Simulation summary

Formula	Space group	Case	Functional	Average distance between the defect C and its 3 neighbouring Si atoms in a supercell of 64 lattice sites sampled at a single k-point [angstrom]	Total spin magnetic moment [μB]
diamond cubic Si	Fd-3m	In on Si's site next to interstitial C, charge -1, Cs symmetry	r2SCAN meta-GGA	1.769	0